r2SCAN+U run on BaCaCrF7 (space group P2/c), absolute temperature 300 K finished: percentage ratio of third-order to harmonic forces under classical thermal sampling = 19, percentage contribution of four-phonon processes to the scattering of heat-carrying phonons = 13, percentage of lattice thermal conductivity from wave-like tunnelling = 31
r2SCAN meta-GGA run on Ti3W (space group Fm-3m), at 600 K finished: percentage ratio of third-order to harmonic forces under classical thermal sampling = 23, percentage contribution of four-phonon processes to the scattering of heat-carrying phonons = 10, percentage of lattice thermal conductivity from wave-like tunnelling = 11
r2SCAN+U run on InVO(PO4) (space group P-1), absolute temperature 300 K finished: percentage ratio of third-order to harmonic forces under classical thermal sampling = 14, percentage contribution of four-phonon processes to the scattering of heat-carrying phonons = 6, percentage of lattice thermal conductivity from wave-like tunnelling = 6
r2SCAN meta-GGA run on CaAsP (space group C2), absolute temperature 300 K finished: percentage ratio of third-order to harmonic forces under classical thermal sampling = 19, percentage contribution of four-phonon processes to the scattering of heat-carrying phonons = 4, percentage of lattice thermal conductivity from wave-like tunnelling = 3
r2SCAN+rVV10 run on Pd3As2S8 (space group P-3m1), absolute temperature 600 K finished: percentage ratio of third-order to harmonic forces under classical thermal sampling = 26, percentage contribution of four-phonon processes to the scattering of heat-carrying phonons = 15, percentage of lattice thermal conductivity from wave-like tunnelling = 11
r2SCAN meta-GGA run on InRhF6 (space group R-3), absolute temperature 600 K finished: percentage ratio of third-order to harmonic forces under classical thermal sampling = 25, percentage contribution of four-phonon processes to the scattering of heat-carrying phonons = 19, percentage of lattice thermal conductivity from wave-like tunnelling = 11
r2SCAN+rVV10 run on BiI3 (space group P-31m), absolute temperature 300 K finished: percentage ratio of third-order to harmonic forces under classical thermal sampling = 23, percentage contribution of four-phonon processes to the scattering of heat-carrying phonons = 14, percentage of lattice thermal conductivity from wave-like tunnelling = 14
r2SCAN meta-GGA run on CaSiP2 (space group P41212), absolute temperature 600 K finished: percentage ratio of third-order to harmonic forces under classical thermal sampling = 24, percentage contribution of four-phonon processes to the scattering of heat-carrying phonons = 12, percentage of lattice thermal conductivity from wave-like tunnelling = 38
r2SCAN meta-GGA run on Ag2MnSnS4 (space group I-4), absolute temperature 300 K finished: percentage ratio of third-order to harmonic forces under classical thermal sampling = 24, percentage contribution of four-phonon processes to the scattering of heat-carrying phonons = 34, percentage of lattice thermal conductivity from wave-like tunnelling = 14
r2SCAN meta-GGA run on Pr2O2Se (space group P-3m1), at 300 K finished: percentage ratio of third-order to harmonic forces under classical thermal sampling = 15, percentage contribution of four-phonon processes to the scattering of heat-carrying phonons = 6, percentage of lattice thermal conductivity from wave-like tunnelling = 1
r2SCAN meta-GGA run on Zn5Al2S8 (space group I-4m2), at 300 K finished: percentage ratio of third-order to harmonic forces under classical thermal sampling = 19, percentage contribution of four-phonon processes to the scattering of heat-carrying phonons = 8, percentage of lattice thermal conductivity from wave-like tunnelling = 1
r2SCAN+U run on MgFeTi4O10 (space group Amm2), absolute temperature 300 K finished: percentage ratio of third-order to harmonic forces under classical thermal sampling = 14, percentage contribution of four-phonon processes to the scattering of heat-carrying phonons = 7, percentage of lattice thermal conductivity from wave-like tunnelling = 10
r2SCAN meta-GGA run on K3LiSi4 (space group Pnma), absolute temperature 300 K finished: percentage ratio of third-order to harmonic forces under classical thermal sampling = 23, percentage contribution of four-phonon processes to the scattering of heat-carrying phonons = 11, percentage of lattice thermal conductivity from wave-like tunnelling = 35
r2SCAN meta-GGA run on hollandite BaRu6O12 (space group P4/n), absolute temperature 300 K finished: percentage ratio of third-order to harmonic forces under classical thermal sampling = 16, percentage contribution of four-phonon processes to the scattering of heat-carrying phonons = 7
r2SCAN meta-GGA run on Ba2SrSc2O6 (space group I4/mmm), absolute temperature 300 K finished: percentage ratio of third-order to harmonic forces under classical thermal sampling = 15, percentage contribution of four-phonon processes to the scattering of heat-carrying phonons = 8, percentage of lattice thermal conductivity from wave-like tunnelling = 8
r2SCAN+rVV10 run on BaAu2SnSe4 (space group I222), at 300 K finished: percentage ratio of third-order to harmonic forces under classical thermal sampling = 22, percentage contribution of four-phonon processes to the scattering of heat-carrying phonons = 13, percentage of lattice thermal conductivity from wave-like tunnelling = 9
r2SCAN+rVV10 run on BaAu2SnSeS3 (space group P1), absolute temperature 300 K finished: percentage ratio of third-order to harmonic forces under classical thermal sampling = 22, percentage contribution of four-phonon processes to the scattering of heat-carrying phonons = 14, percentage of lattice thermal conductivity from wave-like tunnelling = 8
r2SCAN+U+rVV10 run on MnPdO4 (space group C2/m), absolute temperature 300 K finished: percentage ratio of third-order to harmonic forces under classical thermal sampling = 13, percentage contribution of four-phonon processes to the scattering of heat-carrying phonons = 4, percentage of lattice thermal conductivity from wave-like tunnelling = 0.00
r2SCAN meta-GGA run on SiP2O7 (space group P21/c), absolute temperature 600 K finished: percentage ratio of third-order to harmonic forces under classical thermal sampling = 16, percentage contribution of four-phonon processes to the scattering of heat-carrying phonons = 8, percentage of lattice thermal conductivity from wave-like tunnelling = 9
r2SCAN meta-GGA run on Ti2Fe3Sb2 (space group R3m), at 300 K finished: percentage ratio of third-order to harmonic forces under classical thermal sampling = 15, percentage contribution of four-phonon processes to the scattering of heat-carrying phonons = 3, percentage of lattice thermal conductivity from wave-like tunnelling = 1
r2SCAN+rVV10 run on sanguite (KCuCl3), absolute temperature 300 K finished: percentage ratio of third-order to harmonic forces under classical thermal sampling = 24, percentage contribution of four-phonon processes to the scattering of heat-carrying phonons = 18, percentage of lattice thermal conductivity from wave-like tunnelling = 37
r2SCAN+U run on Fe3(BO3)F3 (space group P63/m), absolute temperature 300 K finished: percentage ratio of third-order to harmonic forces under classical thermal sampling = 17, percentage contribution of four-phonon processes to the scattering of heat-carrying phonons = 7, percentage of lattice thermal conductivity from wave-like tunnelling = 9
r2SCAN meta-GGA run on BaTb2PdO5 (space group P4/mbm), absolute temperature 300 K finished: percentage ratio of third-order to harmonic forces under classical thermal sampling = 15, percentage contribution of four-phonon processes to the scattering of heat-carrying phonons = 8, percentage of lattice thermal conductivity from wave-like tunnelling = 13
r2SCAN+rVV10 run on BaSrTeSe (space group R3m), absolute temperature 300 K finished: percentage ratio of third-order to harmonic forces under classical thermal sampling = 19, percentage contribution of four-phonon processes to the scattering of heat-carrying phonons = 13, percentage of lattice thermal conductivity from wave-like tunnelling = 1
r2SCAN+U run on NiGeO3 (space group R-3), absolute temperature 600 K finished: percentage ratio of third-order to harmonic forces under classical thermal sampling = 18, percentage contribution of four-phonon processes to the scattering of heat-carrying phonons = 6, percentage of lattice thermal conductivity from wave-like tunnelling = 6
r2SCAN meta-GGA run on LaCrSe3 (space group Pnma), at 600 K finished: percentage ratio of third-order to harmonic forces under classical thermal sampling = 23, percentage contribution of four-phonon processes to the scattering of heat-carrying phonons = 13, percentage of lattice thermal conductivity from wave-like tunnelling = 15
r2SCAN+U run on ZnNiSnO4 (space group Imma), absolute temperature 600 K finished: percentage ratio of third-order to harmonic forces under classical thermal sampling = 22, percentage contribution of four-phonon processes to the scattering of heat-carrying phonons = 8, percentage of lattice thermal conductivity from wave-like tunnelling = 4
r2SCAN meta-GGA run on Cu6GeNbS8 (space group P63mc), absolute temperature 600 K finished: percentage ratio of third-order to harmonic forces under classical thermal sampling = 29, percentage contribution of four-phonon processes to the scattering of heat-carrying phonons = 21, percentage of lattice thermal conductivity from wave-like tunnelling = 9
r2SCAN meta-GGA run on double perovskite Sr2CaIrO6, absolute temperature 600 K finished: percentage ratio of third-order to harmonic forces under classical thermal sampling = 22, percentage contribution of four-phonon processes to the scattering of heat-carrying phonons = 17, percentage of lattice thermal conductivity from wave-like tunnelling = 27
r2SCAN meta-GGA run on TaRhGe (space group F-43m), absolute temperature 300 K finished: percentage ratio of third-order to harmonic forces under classical thermal sampling = 12, percentage contribution of four-phonon processes to the scattering of heat-carrying phonons = 2, percentage of lattice thermal conductivity from wave-like tunnelling = 1
r2SCAN meta-GGA run on CeRu4As12 (space group Im-3), absolute temperature 300 K finished: percentage ratio of third-order to harmonic forces under classical thermal sampling = 14, percentage contribution of four-phonon processes to the scattering of heat-carrying phonons = 7, percentage of lattice thermal conductivity from wave-like tunnelling = 3
r2SCAN meta-GGA run on Na5AmO6 (space group C2/m), at 300 K finished: percentage ratio of third-order to harmonic forces under classical thermal sampling = 17, percentage contribution of four-phonon processes to the scattering of heat-carrying phonons = 21, percentage of lattice thermal conductivity from wave-like tunnelling = 12